{"compound": "amorphous InGaZnO4 quenched at 3 K/ps", "system": "Ga atom (bonded to 4 O; 2.69 Å from the defect) at interstitial H (charge -1; as a hydroxyl; nearest metals Ga at 2.4 Å, In at 2.7 Å, Ga at 2.7 Å, In at 2.9 Å and Ga at 3.2 Å)", "method": "r²SCAN", "remark": "such values missed their lab check; a learned potential made the glass; it may ionize in a larger cell; metals trap two of the electrons, and in HSE06 such forms are almost never as stable as charge +1", "nuclear quadrupole coupling constant C_Q of ⁷¹Ga [MHz]": 12.0, "electric field gradient asymmetry parameter": 0.69}